Within r²SCAN, PdPt4Zn (P-1) is found to have a calculated band gap in the presence of spin-orbit coupling of 0.00 eV. Within r2SCAN+rVV10, C₂₀H₂₂Cl₂CuN₂O₂ (No. 2) is found to have a magnetization M of 0.02 μB per atom.